Simulation summary

At the level of a mean-field microkinetic model on r2SCAN+rVV10//rev-vdW-DF2 (worse than guessing on published processes), thermal ALD of W on W(110) from W((CH3)3CN)2(N(CH3)2)2, then O3 (doses: 10 Pa for 2 s then 100 Pa for 10 s, with 5 s purges) (remark: this model missed its lab check; the growth of metal is probably false, as such processes give oxides; the model has no sink for the precursor's carbon, so any that stays limits growth; saturation is unsure, as dense layers rebuild the surface; no growth of W, with solid W17O47 favoured; that may be false, as this functional puts deposition too far uphill) shows a net W growth per cycle at 100 °C of 0.00 atoms/nm², a net W growth per cycle at 300 °C of 0.00 atoms/nm² and a net W growth per cycle at 400 °C of 0.00 atoms/nm².
According to detailed balance with unit sticking on rev-vdW-DF2, CH₃CCH on the Al-terminated (100) surface of NiAl (remark: this method missed its lab check on binding energies) has a desorption rate constant at 200 °C, log10(k/s⁻¹) of -12.7, a desorption rate constant at 300 °C, log10(k/s⁻¹) of -7.4 and a desorption rate constant at 400 °C, log10(k/s⁻¹) of -3.8.
According to DFT-r2SCAN, one Ge interstitial in carbon-doped oxide (SiCOH) with one in four bridges being CH₂ (q = +2, average of the lowest-energy sites of the cells) (remark: this method missed its lab check; the glass is a bond-switching model) has a d_min(Ge–X), X = any neighbouring atom of 2.02 Å.
At the r2SCAN+rVV10 on rev-vdW-DF2 geometries level, an ordered monolayer of the amine C6H7N (R-NH2 → RNH2*, R = phenyl) on bare (111)-oriented palladium surface (5.09 molecules per square nanometre, with 2 in the computational cell) (remark: this kind of calculation missed its lab check; r2SCAN+rVV10's magnetism here may be an artefact; such changes were mostly too negative; not every molecule is bonded to the surface; without spin, though the layer may be magnetic) shows a work function shift ΔΦ on coating of -1.80 eV.
According to DD-PBE0 on HSE06 geometries, a Sr–H defect pair (Sr_Hf–Hᵢ) in m-hafnia (charge 0, spin 1/2, about C1 symmetry, nucleus: Hf with 7 O at 2.02 to 2.44 Å, 2.03 Å from the atom with the most spin) (remark: this charge is never the stable one; the isotropic part lacks core polarization) has a ¹⁷⁷Hf Fermi contact hyperfine interaction of -23.4 MHz and a ¹⁷⁷Hf anisotropic hyperfine parameter b (A∥ = a + 2b) of -0.90 MHz.
At the HSE06 on r2SCAN geometries level, an O atom (bonded to 1 Ga and 2 Zn; to 1 Ga and 3 Zn without the defect; 2.89 Å from the defect) at an O vacancy holding one H (charge +1; as H on metal; the missing O was bonded to 3 Ga; nearest metals Ga at 1.8 Å, Ga at 1.9 Å, Ga at 2.5 Å, Zn at 3.4 Å and Zn at 3.6 Å) in amorphous gallium-zinc oxide (1:2 Ga:Zn) (remark: such values missed their lab check; a learned potential made the glass; includes a lasting rearrangement of the glass) shows a ¹⁷O quadrupole coupling C_Q (eQV_zz/h) of 5.97 MHz.
At the r2SCAN+rVV10 level, polar orthorhombic Pca2₁ Hf₀.₅Zr₀.₅O₂ with Si on an Hf site paired with a vacant O site at the 180° domain wall on (100) (tetragonal pattern reversed, polar layers in registry, cation order in alternating planes along c, q = 0, defect at (0, 0, 0) and (0.25, -0.25, 0.25) in fractional coordinates of the non-polar parent cell, CN = 3 O site, 51 Å² of wall per defect, O goes through the cation plane during motion) (remark: not checked against measurements; the defect partly reverses its neighbours; the wall slides freely from some places; an upper bound) shows an overall energy barrier for the domain wall to pass the defect, easier direction of 1.131 eV and a ΔE_barrier for the DW to pass the defect, overall, harder direction of 1.302 eV.
According to HSE06-D3(BJ)//r2SCAN+rVV10, the etch reaction ZrF4(s) + 3 Hacnac(g) → ZrF(acnac)3(g) + 3 HF(g) (acnac = 4-iminopent-2-en-2-olate) of bulk ZrF4 in C2/c (remark: only r2SCAN+rVV10 has a lab check's verdict) has a ΔE_rxn per atom removed (overall reaction) of 2.70 eV.
At the HSE06 ΔSCF on r2SCAN+rVV10 geometries level, an Al atom (bonded to O and 2 C, and to N of the surface) of intact adsorbed AlMe2(OiPr) on (2×1)-reconstructed Si(100) surface with one Si–NH₂ and one Si–H per dimer, all Si–NH₂ on the same side of the row (areal coverage of 0.85 per square nanometer) (remark: not checked against measurements) shows an Al 2p3/2 CLS (ref. Al bonded to O and 2 C in gas-phase DMAI) of -2.71 eV.
According to rev-vdW-DF2//r2SCAN+rVV10, the reaction C5H5* + H* → CpH (ligand's removal by adsorbed hydrogen; following CpH → C5H5* + H*) on bare Al(111) facet (A = 1.10 nm² per surface cell) (remark: not checked against measurements) has a reaction energy ΔEr to the isolated products of 0.45 eV, a ΔE_rxn (adsorbed products, before desorption) of -0.31 eV and a desorption energy of the gaseous product of 0.76 eV.
According to r2SCAN+rVV10, a threefold-coordinated As with a dangling bond (bonded to one Al, one Ga and one In) near the interface of Al₂O₃ on As-terminated (001) In₀.₅Ga₀.₅As (1.1 Å into the In0.5Ga0.5As from interface 1, the upper As-terminated (001) face of In0.5Ga0.5As against Al2O3, total charge 0, reaction: As-H + H2O → As-OH + H2) (remark: one path at one site in one model; an end point may not be fully relaxed; may include a change elsewhere in the stack; more than one step, with one saddle converged; not checked against measurements) has a ΔETS relative to a lone neutral passivated DB and H₂O gas of 1.61 eV.
According to DFT-HSE06, La on Zr's site next to N on O's site in monoclinic ZrO2 in P21/c (charge +1, spin 1/2, on the O site with 3 Zr at a mean 2.09 Å, about C1 symmetry, nucleus: O with 3 Zr at 2.08 to 2.12 Å, 2.7 Å from the atom with the most spin) has an isotropic ¹⁷O hyperfine constant A_iso of -10.1 MHz, an axial component of the ¹⁷O hyperfine tensor, (A∥ − A_iso)/2 of -4.75 MHz, a ¹⁷O quadrupole coupling constant of -1.13 MHz, an EFG asymmetry (Vxx − Vyy)/Vzz of 0.88, an atomic spin population (Voronoi partitioning) of 0.027 electrons and a net s-electron spin within the atom's projector augmented-wave sphere of 0.001 electrons.
At the r2SCAN+rVV10 level, β-Si₃N₄(10-10) with 4.5 NH₂ and 4.5 NH per nm², after adsorbing 6.0 HF per nm² (surface area of 1.32 nm² per cell) shows a Q_Bader (mean, before modification) of surface N that ends up bonded to 1 added H of -1.57 e and a mean Bader charge of surface N bonded to 1 added H, after modification of -1.11 e.
According to PBEsol on HSE06 geometries, a Sr–W defect pair (SrHf–WHf) in ordered Hf₀.₅Zr₀.₅O₂ in No. 7 (polar orthorhombic phase, Hf and Zr in alternate (001) planes, charge +1, spin 1/2, about C1 symmetry, nucleus: Hf with 7 O at 2.03 to 2.27 Å, 2.08 Å from the atom with the most spin) (remark: this charge is never the stable one; the isotropic part lacks core polarization) has a ¹⁷⁷Hf Fermi contact hyperfine interaction of -18.4 MHz and a ¹⁷⁷Hf anisotropic hyperfine parameter b (A∥ = a + 2b) of -0.73 MHz.
According to RPBE, Cu (fcc) sigma-9 (221)[1-10] symmetric tilt boundary containing Y (solute concentration at the boundary of 1 atom/0.77 nm²) (remark: only its sign in r2SCAN was checked against measurements) has a change in ideal work of separation per segregant atom, Rice-Wang thermodynamic model, segregant remaining at its as-fractured site (negative if embrittling) of 0.06 eV.
At the DFT-r2SCAN level, an O atom (bonded to 1 In and 3 Zn; 2.97 Å from the defect) at an O vacancy with one H 4.0 Å away (charge -1; as H on metal; the missing O was bonded to 4 Zn; the metals nearest to the vacant site are In at 1.9 Å, Zn at 2.0 Å, Zn at 2.0 Å, Zn at 2.0 Å and In at 3.2 Å) in amorphous indium-zinc oxide (1:5 In:Zn) (remark: such values missed their lab check; a learned potential made the glass; it may ionize in a larger cell; metals trap two of the electrons, and in HSE06 such forms are almost never as stable as charge +1) shows a ¹⁷O quadrupole coupling C_Q (eQV_zz/h) of -3.08 MHz and an electric-field-gradient (EFG) asymmetry η of 0.29.
According to HSE06 on r2SCAN geometries, an In atom (bonded to 6 O; 3.83 Å from the defect) at an O vacancy (charge 0; the missing O was bonded to 4 In; nearest metals In at 2.0 Å, In at 2.1 Å, In at 2.3 Å, In at 2.8 Å and In at 3.4 Å) in amorphous In2O3 (remark: such values missed their lab check, which had only other elements; a learned potential made the glass; the structure isn't a minimum in HSE06; it may ionize in a larger cell) has a C_Q(¹¹⁵In) of 190 MHz.
At the DFT-r2SCAN level, an O atom (bonded to 1 In and 2 Ga; 3.35 Å from the defect) at an O vacancy holding one H (charge +1; as H on metal; the missing O was bonded to 3 Ga; nearest metals Ga at 1.7 Å, Ga at 1.9 Å, Ga at 2.4 Å, Ga at 3.6 Å and Ga at 3.8 Å) in amorphous In-Ga-Zn oxide (In:Ga:Zn = 1:4:1) (remark: such values missed their lab check; a learned potential made the glass) shows a ¹⁷O quadrupole coupling C_Q (eQV_zz/h) of 4.44 MHz and an electric-field-gradient (EFG) asymmetry η of 0.50.
According to RPBE//rev-vdW-DF2, the reaction cyclo[C(CH3)(CHC(CH3)(O))OSi]* → SiC(CH3)(CHC(CH3)(O))(O)* on Rh(100) (remark: not checked against measurements) has a ΔE of reaction with adsorbates at infinite separation of 1.82 eV.
At the PBEsol ΔSCF on r2SCAN+rVV10 geometries level, a P atom (bonded to 3 Cl, and to Ru of the surface) of intact adsorbed PCl3 on Ru(0001) surface with a monolayer of hydrogen adsorbed at fcc hollow sites (areal coverage of 0.99 per square nanometer) (remark: not checked against measurements) shows a XPS chemical shift of P 2p3/2 vs. P bonded to 3 Cl in PCl₃(g) (adsorbate-free surface work function added) of -2.45 eV.
At the DFT-r2SCAN level, a Ga atom (bonded to 4 O; 3.47 Å from the defect) at an O vacancy holding one H (charge +1; as H on metal; the missing O was bonded to 2 Ga and 1 Zn; nearest metals Ga at 1.7 Å, Zn at 2.1 Å, Ga at 2.4 Å, Zn at 3.5 Å and Zn at 3.6 Å) in a-In–Ga–Zn–O with cation ratio In:Ga:Zn = 1:1:2 (remark: not checked against measurements; a learned potential made the glass; without the cell's charged background, about 0.2 eV higher per unit of positive charge; with the core hole its sign may differ) shows a Ga 1s binding energy shift in the initial-state approximation, relative to the Ga mean in the pristine film of 0.21 eV and an initial-state ΔBE(Ga 1s) vs. the same atom without the defect of 0.00 eV.
At the r2SCAN+rVV10 level, the reaction Si-N + H2 → Si-H + H-N of one molecule with one Si-N bond in a-Si₄O₅N₂ (one site chosen for a low TS energy: bond length 1.8 Å, Si under attack bound to 3 N and 1 O, departing N bound to 3 Si at 88° and 129° from the bond) (remark: barely checked against measurements; a learned potential made the glass; probably about 0.2 eV too low, to judge by coupled cluster on molecules) shows a transition state energy ETS (referenced to the free gas and pristine glass) of 1.39 eV and an activation energy Ea from the lowest-energy pre-reaction state at the bond of 1.51 eV.
According to DFT-r2SCAN, F-43m AlSb with [Te_Sb] = 1.1×10²¹ cm⁻³ (6.25% of Sb sites) (ordered neutral dopants, r2SCAN+rVV10 lattice parameters of the pristine host, spin-orbit coupling neglected) (remark: the same calculation in HSE06 missed its lab check; the sampled k-points may miss some valleys) has an EF − EV of 1.747 eV, an optical effective mass of electrons m*_opt of 0.422 m0 and a Drude plasma frequency of 1.87 eV.
At the DFT-PBEsol level, perovskite CaTiO3 with 6 Ba for Ca and 6 Zr for Ti in 8 formula units (one quasi-random cell, stress-free, space group P1) (remark: not checked against measurements) shows a maximum zone-center optical frequency ω_max for the 40-atom cell excluding LO-TO splitting of 792 1/cm.